First-principles data

Task: estimate the ωB97M-V//ωB97X-D3(BJ) result for F⁺ fragment ion production via e⁻ + MoF2Cl2 → MoFCl2 + F⁺ + 2e⁻ in the gas phase (remark: not checked against measurements).
Answer: minimum energy thermochemically required for the reaction at 0 K 21.98 eV

Q: What does r2SCAN molecular dynamics give for a knocked-on silicon atom in ordered Si0.5Ge0.5 (F-43m) (bonded to 4 Ge, 144-atom cell at 0 K, kicked along [1 1 0.17], 28° from pointing at a bonded neighbour, on a line that passes 0.5 Å from the Si atom 3.9 Å ahead, one trajectory after a recoil of 22.6 eV)?
A: The PKA displacement magnitude Δr(t = 415.27 fs) is 4.96 Å, the PKA displacement magnitude Δr(t = 622.54 fs) is 4.31 Å and the PKA displacement magnitude Δr(t = 931.57 fs) is 4.26 Å.

Task: estimate the DFT-r2SCAN result for an O atom (neighbours In at 2.09 Å (which has 3 O), In at 2.20 Å (5 O), In at 2.30 Å (6 O); 3.23 Å from the defect) at an O vacancy (charge 0; the missing O was bonded to 3 In and 1 Ga; nearest metals In at 1.5 Å, In at 2.1 Å, In at 2.4 Å, Ga at 2.8 Å and In at 3.7 Å) in amorphous InGaZnO4 (cooled at 270 K/ps) (remark: such values missed their lab check; a learned potential made the glass).
Answer: C_Q(¹⁷O) 4.59 MHz and η (EFG) 0.82

Q: What does scalar-relativistic r2SCAN give for a pair of neutral Ar and Sr atoms in vacuum (lowest electronic state found, the interaction energy over the bare nuclei's repulsion) (remark: not checked against measurements)?
A: The screening function φ(0.6 Å) is 0.0451, the screening function φ(0.7 Å) is 0.0332, the screening function φ(0.8 Å) is 0.0251, the screening function φ(0.9 Å) is 0.0190, the screening function φ(1 Å) is 0.0142 and the screening function φ(1.1 Å) is 0.0108.